Simulation summary

With r2SCAN, we obtain for CsZnF3 (11-20) [P63/mmc] a surface energy σ of 0.5 J/m2. Calculations on Ca8YBiS4F14 (0 0 1) [P4mm] with r²SCAN+rVV10 yield a surface energy σ of 0.4 J/m2. With r²SCAN+rVV10, we obtain for Cs2BeGeTe4 (0 0 1) [C2/c] a surface energy σ of 0.2 J/m2. Calculations on Sr4Ga8Ge15 (21-31) [R3] with r²SCAN+rVV10 (remark: perhaps lowered by a distortion) yield a surface energy σ of 1.0 J/m2. Calculations on Ca11Fe2N10 (0 1 1) [Cm] with r2SCAN (remark: may be polar) yield a surface energy σ of 0.9 J/m2. Calculations on the (0001) surface of Y2PtTe2 [R-3m] with r2SCAN yield a surface energy σ of 0.0 J/m2. Calculations on CaAg2S2 (0001) [P-3m1] with r2SCAN yield a surface energy σ of 0.5 J/m2. With r2SCAN, we obtain for SnGe2O6 (1 1 -1) [C2/c] a surface energy σ of 0.9 J/m2. Calculations on Li3Pb2Lu3Te8 (10-14) [R-3m] with r²SCAN+rVV10 yield a surface energy σ of 0.7 J/m2. With r2SCAN, we obtain for the (001) surface of Li2MgNb4O8 [P2/m] (remark: may be polar) a surface energy σ of 2.0 J/m2. With r2SCAN, we obtain for CuAu-ordered CuAlSe2 (1 1 2) [P-4m2] a surface energy σ of 0.5 J/m2. Calculations on ZrNb2W (3 3 1) [Fm-3m] with PBEsol yield a surface energy σ of 2.4 J/m2. Calculations on FeN (1 1 1) [F-43m] with r2SCAN (remark: may be polar) yield a surface energy σ of 1.7 J/m2. Calculations on Pb3WN4 (3 2 1) [I-43m] with r2SCAN yield a surface energy σ of 0.3 J/m2. With r2SCAN, we obtain for BePO2N (0 1 0) [Cc] a surface energy σ of 0.9 J/m2. With r2SCAN, we obtain for CaCu2Ga8 (1 1 4) [I4/mmm] a surface energy σ of 0.9 J/m2. Calculations on Ba3Sn2O5S2 (0 0 1) [I4/mmm] with r²SCAN+rVV10 yield a surface energy σ of 0.3 J/m2. Calculations on the (221) surface of Nb3Ag [Pm-3n] with r²SCAN+rVV10 yield a surface energy σ of 2.5 J/m2. With r2SCAN, we obtain for TlBaCu4Se4 (0 2 1) [Cmmm] a surface energy σ of 0.4 J/m2. With r²SCAN+rVV10, we obtain for ordered Cd0.5Zn0.5In2SnAs4 (2 0 -1) [C2] a surface energy σ of 0.8 J/m2. Calculations on the (21-31) surface of La6BiSe7 [R3] with r2SCAN yield a surface energy σ of 0.6 J/m2. With r²SCAN+rVV10, we obtain for the (213) surface of CuInGe2N4 [I-4] a surface energy σ of 2.1 J/m2. With r2SCAN, we obtain for ScTi2B6 (11-23) [R-3m] a surface energy σ of 3.0 J/m2. Calculations on OsIrAlSi3 (1 0 1) [Aea2] with r2SCAN (remark: may be polar) yield a surface energy σ of 1.7 J/m2.